Calculated properties

| Formula | Symmetry | Theory | Remark | Result |
|---|---|---|---|---|
| GeNi₆Si | P4/mmm | r2SCAN | - | net magnetic moment μ 0.00 μB/atom |
| R3̄m LiRhO₂(101̄4)/P4₂/mnm TiO₂(100) junction | - | r²SCAN+rVV10 | - | work per unit area to separate the interface into two free surfaces 1.18 J/m2; closest atomic contact across the interface 1.91 Å; interface dipole (ID) -1.32 eV |
| Pmn2₁ AgCu₂PS₄(010)/Pnma SrV₂O₆(100) junction | - | r²SCAN+rVV10 | - | work per unit area to separate the interface into two free surfaces 0.293 J/m2; closest atomic contact across the interface 1.97 Å; interface dipole (ID) -1.01 eV |
| Cmcm TiSi2(010) on I-42m Zr3GeO8(001) | - | r²SCAN+rVV10 | this method failed a lab check: work of separation | work per unit area to separate the interface into two free surfaces 2.41 J/m2 |
| Pm3̄m SrZrO₃(100) deposited on P4̄m2 InGaP₂(100) [zincblende (110)], coincidence cell 3 | - | r²SCAN+rVV10 with HSE06 band edges | - | band offset VBM(SrZrO₃) − VBM(InGaP₂) -2.33 eV; band offset CBM(SrZrO₃) − CBM(InGaP₂) 0.740 eV |
| GaS/GaTe heterobilayer | - | r²SCAN+rVV10 | - | E_bind 11.9 meV Å⁻²; separation between the two sheets 3.72 Å; interfacial dipole shift -0.0278 eV |
| P6/mmm ScB₂(112̄0)/P4₂/mmc PtS(101) junction | - | r²SCAN+rVV10 | - | closest atomic contact across the interface 1.91 Å; interface dipole (ID) -1.34 eV |
| P6₂22 NbGe₂(0001)/P6₃/mmc WSe₂(0001) junction | - | r²SCAN+rVV10 | - | closest atomic contact across the interface 2.97 Å; interface dipole (ID) 0.333 eV |
| WTeS on BiTeBr | - | r²SCAN+rVV10 | - | E_bind 12.8 meV Å⁻²; separation between the two sheets 3.39 Å; interfacial dipole shift -0.0240 eV |
| Cmcm Nb₂B₃(010)/R3̄m RbHoS₂(112̄0) junction | - | r²SCAN+rVV10 | this method failed a lab check: work of separation | work per unit area to separate the interface into two free surfaces 1.41 J/m2 |
| Fm3̄m SrF₂(111)/P6₃/m Ba₄Ta₂O₉(0001) junction | - | r²SCAN+rVV10 | - | work per unit area to separate the interface into two free surfaces 0.214 J/m2; closest atomic contact across the interface 2.74 Å; interface dipole (ID) 0.227 eV |
| In₀.₃₁₂₅Ga₀.₆₈₇₅As₀.₄₃₇₅P₀.₅₆₂₅/InAlAs (In content 12.5%) interface on a (001) Al₀.₉₃₇₅Ga₀.₀₆₂₅As substrate | - | HSE06+SOC | - | band offset CBM(In₀.₁₂₅Al₀.₈₇₅As) − CBM(In₀.₃₁₂₅Ga₀.₆₈₇₅As₀.₄₃₇₅P₀.₅₆₂₅) 0.162 eV; band offset VBM(In₀.₃₁₂₅Ga₀.₆₈₇₅As₀.₄₃₇₅P₀.₅₆₂₅) − VBM(In₀.₁₂₅Al₀.₈₇₅As) 0.196 eV; computed band gap of In₀.₃₁₂₅Ga₀.₆₈₇₅As₀.₄₃₇₅P₀.₅₆₂₅ 1.53 eV; computed band gap of In₀.₁₂₅Al₀.₈₇₅As 1.89 eV |
| P4132 Nb3Al2C(100) on Fm-3m ScN(100) | - | r²SCAN+rVV10 with HSE06 band edges | this method failed a lab check: a barrier's change between two metals on one substrate | Schottky barrier to the conduction band 0.00216 eV; Schottky barrier to the valence band 0.921 eV |
| MnFe2Co3 | P4/mmm | r2SCAN | - | atomic volume 11.5 Å³/atom |
| I4/mcm Ta2Ni(101) on Fm-3m Ni(100), fit 2 | - | r²SCAN+rVV10 | - | work per unit area to separate the interface into two free surfaces 5.29 J/m2; closest atomic contact across the interface 2.28 Å; ΔΦ (Ta₂Ni relative to Ni) -0.610 eV |
| CaTaB4 | Pbam | r2SCAN | - | bulk modulus K 184 GPa |
| Fd-3m Ge(110) on Fm-3m BaO(100), fit 2 | - | r²SCAN+rVV10 | - | work per unit area to separate the interface into two free surfaces 0.804 J/m2; closest atomic contact across the interface 1.87 Å; interface dipole (ID) 2.71 eV |
| CN₃Sc₈ | R3̄m | r2SCAN | - | calculated density 3.50 g/cm^3; energy relative to competing phases 25 meV atom⁻¹; cohesive energy 5.74 eV/atom; DOS(EF) 0.59 per eV per atom |
| Pm3̄m KZnF₃(100)/Fd3̄m Si(110) junction, coincidence cell 2 | - | r²SCAN+rVV10 | - | work per unit area to separate the interface into two free surfaces 1.11 J/m2; closest atomic contact across the interface 1.64 Å; interface dipole (ID) 0.170 eV |
| R3m CsGeI₃(112̄0)/C2/m BaBiO₃(111) junction | - | r²SCAN+rVV10 | - | work per unit area to separate the interface into two free surfaces 0.744 J/m2; closest atomic contact across the interface 1.79 Å; interface dipole (ID) 0.839 eV |
| P3̄1m SrSb₂O₆(101̄2)/Pnna GeAsSe(001) junction | - | r²SCAN+rVV10 | - | work per unit area to separate the interface into two free surfaces 0.353 J/m2; closest atomic contact across the interface 2.95 Å; interface dipole (ID) 0.713 eV |
| R3̄m SnSb₂Te₄(0001)/Pca2₁ ZrO₂(100) junction | - | r²SCAN+rVV10 | - | work per unit area to separate the interface into two free surfaces 0.343 J/m2; closest atomic contact across the interface 3.16 Å; interface dipole (ID) -0.463 eV |
| I4/mcm CoSn₂(101)/P6₃mc AlN(112̄0) junction, coincidence cell 4 | - | r²SCAN+rVV10 | - | closest atomic contact across the interface 2.02 Å; interface dipole (ID) 0.688 eV |
| Fm3̄m Au(100)/Fm3̄m KBr(100) contact | - | r²SCAN+rVV10 with HSE06 band edges | this method failed a lab check: a barrier's change between two metals on one substrate | Schottky barrier to the conduction band 2.81 eV; Schottky barrier to the valence band 2.71 eV |
| HfSe₂/PtTeSe heterobilayer | - | r²SCAN+rVV10 | - | E_bind 14.3 meV Å⁻²; separation between the two sheets 3.38 Å; interfacial dipole shift -0.0252 eV |
| Im-3m Na(110) on Im-3m Ta(110), fit 3 | - | r²SCAN+rVV10 | - | work per unit area to separate the interface into two free surfaces 1.39 J/m2; closest atomic contact across the interface 3.08 Å; ΔΦ (Na relative to Ta) -2.00 eV |
| Ge/SiGe (Ge content 68.75%) interface on a (110) Ge substrate | - | HSE06+SOC | - | band offset CBM(Si₀.₃₁₂₅Ge₀.₆₈₇₅) − CBM(Ge) -0.0305 eV; band offset VBM(Ge) − VBM(Si₀.₃₁₂₅Ge₀.₆₈₇₅) 0.207 eV; computed band gap of Ge 0.716 eV; computed band gap of Si₀.₃₁₂₅Ge₀.₆₈₇₅ 0.893 eV |
| arsenene/InSe heterobilayer | - | r²SCAN+rVV10 with HSE06 band edges | - | band offset CBM(arsenene) − CBM(InSe) 0.455 eV |
| Fm3̄m PrH₂(110)/P3̄m1 HfS₂(0001) junction | - | r²SCAN+rVV10 | this method failed a lab check: work of separation | work per unit area to separate the interface into two free surfaces 1.17 J/m2 |
| P3̄m1 Li₂CeP₂(0001)/R3̄m RbTbSe₂(0001) junction | - | r²SCAN+rVV10 | - | work per unit area to separate the interface into two free surfaces 0.285 J/m2; closest atomic contact across the interface 3.18 Å; interface dipole (ID) 1.42 eV |
| Pnma Ni2Si(001) on Cmcm Ta3N5(001) | - | r²SCAN+rVV10 with HSE06 band edges | this method failed a lab check: a barrier's change between two metals on one substrate | Schottky barrier to the conduction band 0.372 eV; Schottky barrier to the valence band 1.86 eV |
| Ti(0001)/LaOBr(001) (matlockite structure) | - | r²SCAN+rVV10 with HSE06 band edges | - | Schottky barrier to the conduction band 1.19 eV |